Calculated properties

DFT (r2SCAN) gives monoclinic La2Mg2Sn3 (space group C2/m, #12) a Drude plasma energy ħΩ_p of 2.44 eV, a Fermi-surface rms average of v_F of 3.94 ×10⁵ m/s, a resistivity–mean free path product (ρλ) of 34.0 ×10⁻¹⁶ Ω m², a lowest free-carrier plasma energy of 1.82 eV, a maximum plasma frequency of 2.86 eV and a ρλ along the most favorable axis of 24.8 ×10⁻¹⁶ Ω m².